| formula | system | theory | remark | integrated s spin density within the atom's PAW sphere [electrons] | p spin population ρp inside the atom's PAW sphere [electrons] | net spin of d character in the atom's projector augmented-wave sphere [electrons] |
|---|---|---|---|---|---|---|
| amorphous In-Zn-O with In:Zn = 1:1 | In atom (neighbours O at 2.14, 2.16, 2.19, 2.30, 2.37 and 2.40 Å; nearest metal Zn at 3.27 Å; 4.62 Å from the defect) at an O vacancy (charge +1; the missing O was bonded to 2 In and 1 Zn; nearest metals In at 1.9 Å, In at 2.0 Å, Zn at 2.1 Å, Zn at 3.4 Å and Zn at 3.4 Å) | HSE06 on r²SCAN geometries | a learned potential made the glass; it may ionize in a larger cell; this form is never the stable one in HSE06 | 0.003 | 0.001 | 0.000 |